Crystal; Case; Method; Remark; Result
H/Si(001)-(2×1), H-covered everywhere but the reaction site; reaction Si4H10(g) → Si2H5* + Si2H5* (dissociative adsorption) at the two atoms of one dimer (bare Si and bare Si), 2.36 nm² surface cell; HSE06-D3(BJ)//r2SCAN+rVV10 with a ωB97M-V cluster correction; not checked against measurements; "adsorption energy before reaction (negative if bound) -0.95 eV; reaction energy ΔE, separated reactants → product -3.04 eV"
amorphous SiO2 with an areal OH density of 4.1 groups/nm²; reaction O-H* + SiMe2(NMe2)2 → O-SiMe(NMe2)2* + CH4 (first ligand exchange), 1.45 nm² surface cell; r2SCAN+rVV10; "not checked against measurements; one patch of a glass that a learned potential made"; "adsorption energy before reaction (negative if bound) -1.16 eV; E_rxn (separated products vs. separated reactants) -2.22 eV"